DFT results

| crystal | symmetry | method | shear modulus G [GPa] | E [GPa] |
|---|---|---|---|---|
| CuMgTeSe3O10 | P1 | r²SCAN+U+rVV10 | 24 | 58 |
| LuTe3 (lutetium tritelluride) | P-1 | r²SCAN+D4 | 12 | 31 |
| Sr23HgSi8O40 | P4 | DFT-r2SCAN | 51 | 126 |
| LaGa3Te6 | I4/mcm | r²SCAN+rVV10 | 14 | 36 |
| NiCoSiO4 | Imma | r²SCAN+U | 100 | 260 |
| Sc4Hf4SnC6 | P2/m | DFT-PBEsol | 71 | 176 |
| Lu8Si4O19(O2) | P1 | DFT-r2SCAN | 63 | 157 |
| Ca3VO4 | I4/mmm | r²SCAN+U | 87 | 214 |
| Sc2Ni2Cu5 | C2/m | DFT-PBEsol | 61 | 160 |
| NaTi9Ta4NS25 | P1 | DFT-r2SCAN | 18 | 43 |
| MgBe2Al2N4 | P-3m1 | DFT-r2SCAN | 143 | 345 |
| Ta12Nb3Hg3N7 | P-31m | DFT-r2SCAN | 112 | 291 |
| La4PdCu2Si3HCl | R3m | DFT-r2SCAN | 42 | 105 |
| Hf12Re5Os4Ag5 | P4/m | DFT-r2SCAN | 79 | 206 |
| NiAg4Au11 | I4/mmm | DFT-r2SCAN | 26 | 73 |
| Sn4Os3O14 | Cmmm | DFT-r2SCAN | 101 | 265 |
| Sn5Te6 | P-1 | DFT-r2SCAN | 23 | 56 |
| Y2WC2Se2 | I4/mmm | DFT-r2SCAN | 58 | 146 |
| Rb3Y4Cu6O4I13 | Pmma | DFT-r2SCAN | 10 | 25 |
| CsLi2Sb | P-3m1 | r²SCAN+rVV10 | 10 | 25 |
| La12CoNi9Ir2Al12 | Pm | r²SCAN+rVV10 | 34 | 88 |
| MnSc14HfO24 | P-1 | DFT-r2SCAN | 83 | 215 |
| Pb3Bi4Te6 | R-3m | r²SCAN+rVV10 | 23 | 57 |
| Zr4GeTa2O14 | C2/c | DFT-r2SCAN | 75 | 195 |